Computed values

Crystal & Space group & System & Functional & Result \\
\hline
Ru$_2$CoNiAl$_4$ & Cmmm, no. 65 & - & DFT-LDA & DOS within ~0.2 eV of E$_F$ 0.473 states/eV per atom \\
L12 Mg$_3$Sn & - & - & MS2 & DOS within ~0.2 eV of E$_F$ 0.403 states/eV per atom \\
Ge$_2$Se$_3$S & - & 2D form & DFT (PBE) & DOS within ~0.2 eV of E$_F$ 0.215 states/eV per atom \\
HfZr$_2$CN$_2$ & I4mm, no. 107 & - & DFT (r2SCAN) & DOS within ~0.2 eV of E$_F$ 0.241 states/eV per atom \\
CuCdS2 & P-4m2 & at 6 GPa & r²SCAN+D3(BJ) & DOS within ~0.2 eV of E$_F$ 0.691 states/eV per atom; average Fermi velocity 3.311 10⁵ m/s \\
Cu2Ni3Sn2 & Cm & +2.4% biaxial strain in the (100) plane & DFT (PBE) & DOS within ~0.2 eV of E$_F$ 0.624 states/eV per atom; E(ε) − E(0) 3.266 meV per atom; mean in-plane stress σ$_∥$ (positive = tensile) 1.194 GPa \\
ThCr2Si2-type Ba-122 & - & uniaxial [001] strain of +1.6%, laterally clamped & optB88-vdW & DOS within ~0.2 eV of E$_F$ 0.635 states/eV per atom \\
Ru$_4$Ir & Cm, no. 8 & uniaxial strain ε = +3% along [010] & DFT (r2SCAN) & DOS within ~0.2 eV of E$_F$ 0.754 states/eV per atom \\
Ru$_2$Rh & Cmcm, no. 63 & uniaxial strain ε = -1.6% along [100] & DFT (r2SCAN) & DOS within ~0.2 eV of E$_F$ 0.839 states/eV per atom; E(ε) − E(0) 5.571 meV per atom; longitudinal stress in uniaxial tension (+) or compression (−) -8.156 GPa \\
AgSn$_2$As$_2$ & R$\bar{3}$m, no. 166 & - & DFT (PBEsol) & DOS within ~0.2 eV of E$_F$ 0.373 states/eV per atom \\
C54-titanium disilicide & - & uniaxial strain ε = +2.25% along [010] & DFT (PBE) & DOS within ~0.2 eV of E$_F$ 0.369 states/eV per atom \\
Ta$_2$AsP & P$\bar{6}$m2, no. 187 & uniaxial [11$\bar{2}$0] strain of +3%, laterally clamped & LDA (VWN) & DOS within ~0.2 eV of E$_F$ 0.166 states/eV per atom; average Fermi velocity 3.552 10⁵ m/s \\